{"formula": "Na2HF (110)", "sg": "#123", "case": "9.4 Å thick", "xc": "HSE06@PBE", "calculated E_g^dir [eV]": 4.704}
{"formula": "ZnCd3As8", "sg": "C222", "xc": "PET-OMat-S (machine-learned potential)", "bulk modulus [GPa]": 36}
{"formula": "TiCrCN", "sg": "R3m", "case": "(11-20) surface, 8.9 Å film", "xc": "DFT (PBEsol)", "remark": "not the ground state", "surface energy per unit area [J/m2]": 2.58}
{"formula": "Al3GaAs4 (010)", "sg": "#8", "case": "4.0 Å thick", "xc": "r2SCAN meta-GGA", "conduction band minimum below the vacuum level [eV]": 3.65}
{"formula": "CdSr3F8", "sg": "#221", "case": "calcium dopant on a cadmium site, 1-in-4 replacement", "xc": "AM05", "energy of substitution [eV]": -5.50}
{"formula": "TiYO3", "sg": "#161", "xc": "r2SCAN meta-GGA", "remark": "doubtful: the average over energy may be far from the value at the Fermi level itself, and can even change the other way", "spin polarization P close to the Fermi level [%]": 97.58}
{"formula": "Li2Na2TeSe (11-20)", "sg": "#160", "case": "11.8 Å thick", "xc": "HSE06@PBE", "conduction band minimum below the vacuum level [eV]": 2.10}
{"formula": "r-BN", "sg": "R3m", "case": "sheet, 4 layers", "xc": "r2SCAN+rVV10", "cleavage energy [J/m2]": 0.42}
{"formula": "ZnMgO2 (11-20)", "sg": "#156", "case": "8.2 Å thick", "xc": "revPBE", "remark": "doubtful: it includes the strain energy of another functional's geometry", "surface energy per unit area [J/m2]": 1.00}
{"formula": "epsilon-titanium monoxide (10-10)", "case": "11.4 Å thick", "xc": "DFT-LDA", "density of states within about 0.2 eV of the Fermi energy [states/eV per atom]": 0.583}
{"formula": "zinc-blende aluminum arsenide (110)", "sg": "#216", "case": "10.1 Å thick", "xc": "PW91", "VBM depth below vacuum [eV]": 5.37, "expt.": "AlAs (F-43m): ionisation energy 6 eV"}
{"formula": "tetragonal iron telluride", "case": "neutral tellurium vacancy, supercell size: 32 atoms, chemical potential limit: Te-rich", "xc": "DFT-LDA", "remark": "doubtful: it includes the strain energy of another functional's geometry", "defect formation enthalpy ΔH_f [eV]": 2.61}
{"formula": "Ti2CaSrO6 (100)", "sg": "#121", "case": "10.9 Å thick", "xc": "PBE0", "VBM depth below vacuum [eV]": 7.60}
{"formula": "VTi3O8", "sg": "#65", "case": "neutral oxygen vacancy (site 2 of 3), 24-atom supercell, elemental reference states", "xc": "DFT (PBEsol)", "defect formation enthalpy ΔH_f [eV]": 4.37}
{"formula": "chalcopyrite LiInTe2", "sg": "I-42d", "case": "(110) surface, 9.2 Å film", "xc": "DFT (PBE)", "surface energy per unit area [J/m2]": 0.28}
{"formula": "Hf5N5O2", "sg": "#12", "case": "neutral oxygen vacancy, supercell size: 36 atoms", "xc": "DFT (PBE)", "density of states within about 0.4 eV of the Fermi energy [states/eV per atom]": 0.141}